Q: What does hybrid DFT (HSE06) give for the (100) surface plane of orthorhombic lutetium sesquitelluride (Lu₂Te₃) (space group Fddd) (t_film = 8.4 Å)?
A: The surface energy γ is 0.68 J/m².

Q: What does r²SCAN+D4 give for the (100) monoclinic InGa₂Al₃P₆ surface (space group C2) (t_film = 17.6 Å) (remark: doubtful: it includes the strain energy of another functional's geometry)?
A: The surface energy γ is 1.07 J/m².

Q: What does vdW-DF3-opt1 give for the (001) orthorhombic Rh₅CuAl₆ surface (space group Immm) (t_film = 6.4 Å) (remark: doubtful: it includes the strain energy of another functional's geometry)?
A: The surface energy γ is 1.81 J/m².

Task: estimate the PET-MAD-S 1.6 (machine-learned potential) result for the (100) tetragonal Sr₂Sc₂Bi₂S surface (space group I4/mmm) (t_film = 7.3 Å).
Answer: surface energy γ 0.75 J/m²

Task: estimate the r²SCAN+rVV10 result for the (112̄0) rhombohedral K₄ZnSb₂ surface (space group R3̄m) (t_film = 14.8 Å).
Answer: surface energy γ 0.34 J/m²

Task: estimate the HSE12s result for the (110) surface of WNi3Zn2 (space group P4/mmm) (5.6 Å film) (remark: doubtful: it includes the strain energy of another functional's geometry).
Answer: surface energy γ 2.19 J/m²

Task: estimate the MACE-MPA-0 (machine-learned potential) result for the (11-20) surface of KIrS2 (space group R-3m) (7.4 Å film).
Answer: surface energy γ 0.72 J/m²

Q: What does PET-OMat-S (machine-learned potential) give for the (110) surface of FePt4Pd (space group P4/mmm) (7.7 Å film)?
A: The surface energy γ is 1.92 J/m².

Task: estimate the DFT (r2SCAN) result for the (100) surface of Mo6Ag (space group Fmmm) (7.8 Å film).
Answer: surface energy γ 2.84 J/m²

Task: estimate the DFT (LDA) result for the (100) tetragonal LaSnSe surface (space group P4/nmm) (t_film = 16.7 Å) (remark: doubtful: it includes the strain energy of another functional's geometry).
Answer: surface energy γ 0.97 J/m²

Q: What does rev-vdW-DF2 give for the (010) orthorhombic Al₂B₃As₃Sb₂ surface (space group Imm2) (t_film = 5.6 Å) (remark: doubtful: it includes the strain energy of another functional's geometry)?
A: The surface energy γ is 0.90 J/m².

Q: What does vdW-DF3-opt1 give for the (100) tetragonal ZrCoBC surface (space group P4/nmm) (t_film = 6.7 Å) (remark: doubtful: it includes the strain energy of another functional's geometry)?
A: The surface energy γ is 3.19 J/m².